formula	symmetry	functional	remark	energy of mixing from TiCu4 and TiAl4 in the I4/m structure [meV/atom]
TiAl3Cu	Cm	PBEsol	doubtful: the cell and its end members may not have kept one structure	14.32